At the r2SCAN+rVV10 with HSE06 band edges level, monolayer MgBr2 stacked on monolayer ZrS2 shows a CBO (MgBr2 relative to ZrS2) of 2.88 eV.

At the r2SCAN+rVV10 with HSE06 band edges level, monolayer WSTe stacked on monolayer MoS2 shows a CBO (WSTe relative to MoS2) of 1.10 eV.

According to r2SCAN+rVV10 with HSE06 band edges, monolayer MoSeS stacked on monolayer SnS has a CBO (MoSeS relative to SnS) of -1.20 eV.

According to r2SCAN+rVV10 with HSE06 band edges, monolayer ZrNI stacked on monolayer MoSSe has a CBO (ZrNI relative to MoSSe) of -0.582 eV.

According to r2SCAN+rVV10 with HSE06 band edges, monolayer HfSSe stacked on monolayer HfSe2 has a CBO (HfSSe relative to HfSe2) of -0.0419 eV.

At the r2SCAN+rVV10 with HSE06 band edges level, monolayer MoxW1−xTe2 (x = 0.5) stacked on monolayer WSSe shows a CBO (Mo0.5W0.5Te2 relative to WSSe) of -0.321 eV.

According to r2SCAN+rVV10 with HSE06 band edges, CH on HfSe2 (remark: unreliable, as it has next to no gap) has a CBO (CH relative to HfSe2) of 3.56 eV.

According to r2SCAN+rVV10 with HSE06 band edges, monolayer WSi2N4 stacked on monolayer MoSi2N4 has a CBO (WSi2N4 relative to MoSi2N4) of 0.628 eV.

At the r2SCAN+rVV10 with HSE06 band edges level, monolayer ZrNI stacked on monolayer HfSeS shows a CBO (ZrNI relative to HfSeS) of 0.517 eV.

At the r2SCAN+rVV10 with HSE06 band edges level, monolayer BiOCl stacked on monolayer SnSe2 shows a CBO (BiOCl relative to SnSe2) of 0.372 eV.

At the r2SCAN+rVV10 with HSE06 band edges level, SiH on SbI3 shows a CBO (SiH relative to SbI3) of 1.38 eV.

At the r2SCAN+rVV10 with HSE06 band edges level, monolayer arsenene stacked on monolayer HfNCl shows a CBO (arsenene relative to HfNCl) of 0.571 eV.

According to r2SCAN+rVV10 with HSE06 band edges, Mg(OH)2 on Mo0.5W0.5S2 has a CBO (Mg(OH)2 relative to Mo0.5W0.5S2) of 3.01 eV.

At the r2SCAN+rVV10 with HSE06 band edges level, monolayer Ca(OH)2 stacked on monolayer SnS2 shows a CBO (Ca(OH)2 relative to SnS2) of 3.89 eV.

According to r2SCAN+rVV10 with HSE06 band edges, monolayer MoxW1−xTe2 (x = 0.25) stacked on monolayer SnS2 (remark: unreliable, as it has next to no gap) has a CBO (Mo0.25W0.75Te2 relative to SnS2) of 1.21 eV.

According to r2SCAN+rVV10 with HSE06 band edges, monolayer GeSe stacked on monolayer ZrS3 (remark: unreliable, as it has next to no gap) has a CBO (GeSe relative to ZrS3) of 1.42 eV.